Simulation summary

At the r²SCAN + transition-state theory with a kT/h prefactor level, a regular O atom near the interface of amorphous SiO2 on rutile SnO2(101) (0.3 Å into the rutile SnO2 from interface 1, total charge +1, reaction: O-H → H on another O, sought towards the channel's middle) (remark: one path at one site in one model; the reactants have a lower arrangement; not checked against measurements) shows a base-10 logarithm of the zero-point-corrected forward rate in s⁻¹ at 125 °C of 10.6 and a base-10 logarithm of the zero-point-corrected forward rate in s⁻¹ at 400 °C of 11.8.

At the HSE06 + transition-state theory with a kT/h prefactor level, a Ge dangling bond (backed by two O and one Ge) near the interface of GeO2 on Ge(001) (model 2) (1.1 Å into the amorphous GeO2 from interface 1, total charge 0, reaction: Ge-H → H in one of that atom's back bonds) (remark: one path at one site in one model; the bonds that change differ from those named; not checked against measurements) shows a base-10 logarithm of the zero-point-corrected forward rate in s⁻¹ at 125 °C of -9.5, a base-10 logarithm of the zero-point-corrected forward rate in s⁻¹ at 400 °C of -0.1, a log10 k_−1 (k_−1 in s⁻¹, reverse step, ZPE-corrected) at 125 °C of 0.2 and a log10 k_−1 (k_−1 in s⁻¹, reverse step, ZPE-corrected) at 400 °C of 5.6.

According to HISS + transition-state theory with a kT/h prefactor, a regular Si-O bond near the interface of amorphous Hf0.5Zr0.5O2 on amorphous SiO2 (1.5 Å into the amorphous SiO2 from interface 1, total charge 0, reaction: Si-O + H2 → Si-H + H-O) (remark: one path at one site in one model; not checked against measurements) has a base-10 logarithm of the zero-point-corrected forward rate in s⁻¹ at 125 °C of 2.1, a base-10 logarithm of the zero-point-corrected forward rate in s⁻¹ at 400 °C of 6.7, a log10 k_−1 (k_−1 in s⁻¹, reverse step, ZPE-corrected) at 125 °C of -0.2 and a log10 k_−1 (k_−1 in s⁻¹, reverse step, ZPE-corrected) at 400 °C of 5.4.

At the r²SCAN+rVV10 + transition-state theory with a kT/h prefactor level, a Si dangling bond backed by C_2O in the interface region of SiO₂ on the 3C-SiC(001) substrate (0.7 Å into the 3C-SiC from interface 1, total charge 0, reaction: Si• + H2 → Si-H + H) (remark: one path at one site in one model; the same calculation in HSE06 missed its lab check) shows a base-10 logarithm of the zero-point-corrected forward rate in s⁻¹ at 125 °C of 5.6 and a base-10 logarithm of the zero-point-corrected forward rate in s⁻¹ at 400 °C of 8.8.

At the r²SCAN+rVV10 + transition-state theory with a kT/h prefactor level, a Si dangling bond (backed by three Si, a model of the Pb1 centre) near the interface of SiO2 on Si(001) (model 2) (1.1 Å into the Si from interface 2, total charge 0, reaction: Si• + HF → Si-F + H) (remark: one path at one site in one model; the released atom ends up bonded, not free; an end point may not be fully relaxed; not checked against measurements) shows a base-10 logarithm of the zero-point-corrected forward rate in s⁻¹ at 125 °C of -1.0 and a base-10 logarithm of the zero-point-corrected forward rate in s⁻¹ at 400 °C of 4.9.

At the r²SCAN + transition-state theory with a kT/h prefactor level, an N dangling bond (backed by two Si) near the interface of Si3N4 on Si(001) (3.0 Å into the amorphous Si3N4 from interface 1, total charge 0, reaction: N-H → bare N + H on a nearby anion) (remark: one path at one site in one model; not checked against measurements) shows a base-10 logarithm of the zero-point-corrected forward rate in s⁻¹ at 125 °C of -10.2, a base-10 logarithm of the zero-point-corrected forward rate in s⁻¹ at 400 °C of -0.5, a log10 k_−1 (k_−1 in s⁻¹, reverse step, ZPE-corrected) at 125 °C of 0.6 and a log10 k_−1 (k_−1 in s⁻¹, reverse step, ZPE-corrected) at 400 °C of 5.8.

According to RPBE + transition-state theory with a kT/h prefactor, an ordinary Si-O bond near the interface of HfSiO₄ with Si(001) (0.1 Å into the Si from interface 1, the upper (001) face of Si against HfSiO4, total charge 0, reaction: among the atoms of Si-O + H2O, a step that breaks O-H and forms Si-O and O-H) (remark: one path at one site in one model; a more direct path may be much lower; not checked against measurements) has a base-10 logarithm of the zero-point-corrected forward rate in s⁻¹ at 125 °C of -7.9, a base-10 logarithm of the zero-point-corrected forward rate in s⁻¹ at 400 °C of 0.8, a log10 k_−1 (k_−1 in s⁻¹, reverse step, ZPE-corrected) at 125 °C of 5.9 and a log10 k_−1 (k_−1 in s⁻¹, reverse step, ZPE-corrected) at 400 °C of 9.0.

At the r²SCAN+rVV10 + transition-state theory with a kT/h prefactor level, a •N≡Al3 center near the interface of Al₂O₃ on Al₀.₂₅Ga₀.₇₅N(0001) (1.1 Å into the Al0.25Ga0.75N from interface 2, the N face, (000-1), of Al0.25Ga0.75N against Al2O3, total charge 0, reaction: N-H + H′2 → N-H′ + HH′) (remark: one path at one site in one model; not checked against measurements) shows a base-10 logarithm of the zero-point-corrected forward rate in s⁻¹ at 125 °C of -10.5, a base-10 logarithm of the zero-point-corrected forward rate in s⁻¹ at 400 °C of -0.7, a log10 k_−1 (k_−1 in s⁻¹, reverse step, ZPE-corrected) at 125 °C of -10.5 and a log10 k_−1 (k_−1 in s⁻¹, reverse step, ZPE-corrected) at 400 °C of -0.7.

According to r²SCAN+rVV10 + transition-state theory with a kT/h prefactor, an N dangling bond (backed by two Si) near the interface of nitrided SiO2 on Si0.75Ge0.25(110) strained to Si (0.3 Å into the amorphous SiO2 from interface 2, total charge 0, reaction: N-H + H′2 → N-H′ + HH′) (remark: one path at one site in one model; the same calculation in HSE06 missed its lab check) has a base-10 logarithm of the zero-point-corrected forward rate in s⁻¹ at 125 °C of -27.0, a base-10 logarithm of the zero-point-corrected forward rate in s⁻¹ at 400 °C of -10.4, a log10 k_−1 (k_−1 in s⁻¹, reverse step, ZPE-corrected) at 125 °C of -26.9 and a log10 k_−1 (k_−1 in s⁻¹, reverse step, ZPE-corrected) at 400 °C of -10.4.

According to HSE06 + transition-state theory with a kT/h prefactor, a Si dangling bond (backed by two Si and one Ge, a centre of the Pb family) near the interface of SiO₂ on Si₀.₅Ge₀.₅(001) pseudomorphic to Si (0.9 Å into the Si0.5Ge0.5 from interface 1, total charge 0, reaction: Si-H → H in one of that atom's back bonds) (remark: one path at one site in one model; this method missed its lab check) has a base-10 logarithm of the zero-point-corrected forward rate in s⁻¹ at 125 °C of -9.2 and a base-10 logarithm of the zero-point-corrected forward rate in s⁻¹ at 400 °C of 0.1.

At the LC-ωPBE + transition-state theory with a kT/h prefactor level, a Ga dangling bond with two Sb and one O back-bond near the Al₂O₃/Ga-terminated GaSb(001) interface (0.2 Å into the GaSb from interface 1, the upper cation-terminated (001) face of GaSb against Al2O3, total charge 0, reaction: Ga• + H2O → Ga-OH + H) (remark: one path at one site in one model; the released atom ends up bonded, not free; more than one step, with one saddle converged; the reactants have a lower arrangement; not checked against measurements) shows a base-10 logarithm of the zero-point-corrected forward rate in s⁻¹ at 125 °C of 9.7 and a base-10 logarithm of the zero-point-corrected forward rate in s⁻¹ at 400 °C of 11.3.

According to HISS + transition-state theory with a kT/h prefactor, a dangling bond on an O atom bonded to two Al, near the interface between amorphous Al₂O₃ and 1L MoS₂ (1.7 Å into the amorphous Al2O3 from interface 1, total charge 0, reaction: O-H + H′2 → O-H′ + HH′) (remark: one path at one site in one model; an end point may not be fully relaxed; the path dips below its start; not checked against measurements) has a base-10 logarithm of the zero-point-corrected forward rate in s⁻¹ at 125 °C of -0.4 and a base-10 logarithm of the zero-point-corrected forward rate in s⁻¹ at 400 °C of 5.3.

According to HSE06+D3(BJ) + transition-state theory with a kT/h prefactor, a dangling bond on an O atom bonded to two Al, near the interface between amorphous Al₂O₃ and 1L WSe₂ (1.3 Å into the amorphous Al2O3 from interface 1, total charge 0, reaction: O-H + H′2 → O-H′ + HH′) (remark: one path at one site in one model; not checked against measurements) has a base-10 logarithm of the zero-point-corrected forward rate in s⁻¹ at 125 °C of 3.9, a base-10 logarithm of the zero-point-corrected forward rate in s⁻¹ at 400 °C of 7.8, a log10 k_−1 (k_−1 in s⁻¹, reverse step, ZPE-corrected) at 125 °C of 3.9 and a log10 k_−1 (k_−1 in s⁻¹, reverse step, ZPE-corrected) at 400 °C of 7.8.

At the r²SCAN + transition-state theory with a kT/h prefactor level, an N dangling bond (backed by two Al and one Ga) near the interface of SiO2 on the polar faces of Al0.25Ga0.75N (0.8 Å into the Al0.25Ga0.75N from interface 2, the N face, (000-1), of Al0.25Ga0.75N against SiO2, total charge 0, reaction: N-H + H′2 → N-H′ + HH′) (remark: one path at one site in one model; not checked against measurements) shows a base-10 logarithm of the zero-point-corrected forward rate in s⁻¹ at 125 °C of -5.5, a base-10 logarithm of the zero-point-corrected forward rate in s⁻¹ at 400 °C of 2.3, a log10 k_−1 (k_−1 in s⁻¹, reverse step, ZPE-corrected) at 125 °C of -5.5 and a log10 k_−1 (k_−1 in s⁻¹, reverse step, ZPE-corrected) at 400 °C of 2.3.

At the HISS + transition-state theory with a kT/h prefactor level, an O vacancy in the near-interface region of crystalline monoclinic HfO₂(001) on amorphous SiO₂ (0.6 Å into the amorphous SiO2 from interface 1, total charge +2, reaction: H in the O vacancy + H on a nearby anion → the vacancy + H2) (remark: one path at one site in one model; not checked against measurements) shows a base-10 logarithm of the zero-point-corrected forward rate in s⁻¹ at 125 °C of 6.4, a base-10 logarithm of the zero-point-corrected forward rate in s⁻¹ at 400 °C of 9.3, a log10 k_−1 (k_−1 in s⁻¹, reverse step, ZPE-corrected) at 125 °C of -5.5 and a log10 k_−1 (k_−1 in s⁻¹, reverse step, ZPE-corrected) at 400 °C of 2.3.

At the RPBE + transition-state theory with a kT/h prefactor level, a Ge dangling bond (backed by three Ge) near the interface of HfO2 on Ge(001) (0.7 Å into the Ge from interface 2, the lower (001) face of Ge against HfO2, total charge 0, reaction: Ge-H → bare Ge + H on a nearby anion) (remark: one path at one site in one model; not checked against measurements) shows a base-10 logarithm of the zero-point-corrected forward rate in s⁻¹ at 125 °C of 9.4, a base-10 logarithm of the zero-point-corrected forward rate in s⁻¹ at 400 °C of 11.0, a log10 k_−1 (k_−1 in s⁻¹, reverse step, ZPE-corrected) at 125 °C of 1.5 and a log10 k_−1 (k_−1 in s⁻¹, reverse step, ZPE-corrected) at 400 °C of 6.4.

According to r²SCAN+rVV10 + transition-state theory with a kT/h prefactor, an intact Zn-O bond near the interface of a-Al₂O₃ on ZnO(112̄0) (0.1 Å into the ZnO from interface 1, total charge 0, reaction: Zn-O + H2 → Zn-H + H-O) (remark: one path at one site in one model; the reactants have a lower arrangement; not checked against measurements) has a base-10 logarithm of the zero-point-corrected forward rate in s⁻¹ at 125 °C of 10.6 and a base-10 logarithm of the zero-point-corrected forward rate in s⁻¹ at 400 °C of 11.7.

At the HISS + transition-state theory with a kT/h prefactor level, a missing O atom near the interface of Al₂O₃ with 4H-SiC(0001) (5.4 Å into the amorphous Al2O3 from interface 1, the Si face, (0001), of 4H-SiC against Al2O3, total charge +1, reaction: H in the O vacancy → the vacancy + H on a nearby anion) (remark: one path at one site in one model; not checked against measurements) shows a base-10 logarithm of the zero-point-corrected forward rate in s⁻¹ at 125 °C of -18.5 and a base-10 logarithm of the zero-point-corrected forward rate in s⁻¹ at 400 °C of -5.5.

At the r²SCAN + transition-state theory with a kT/h prefactor level, a regular O atom near the interface of HfO₂ on Si(001) (0.1 Å into the amorphous HfO2 from interface 2, the lower (001) face of Si against HfO2, total charge +1, reaction: H in a bond of the channel → H on the interface's O) (remark: one path at one site in one model; an end point may not be fully relaxed; more than one step, with one saddle converged; not checked against measurements) shows a base-10 logarithm of the zero-point-corrected forward rate in s⁻¹ at 125 °C of -4.9 and a base-10 logarithm of the zero-point-corrected forward rate in s⁻¹ at 400 °C of 2.6.